DFT results

Crystal & Functional & Remark & PKa at 25 °C & Standard Gibbs energy of reaction at 25 °C [kJ/mol] \\
\hline
[AsO(OH)$_{3}$] = [AsO$_{2}$(OH)$_{2}$]⁻ + H⁺ in aqueous solution & ωB97M-V/SMD//B3LYP-D4 with 12 explicit outer waters & this method missed its lab check; the method's mean absolute error on like measurements is 1.6 log units & 3.7 & 21.2 \\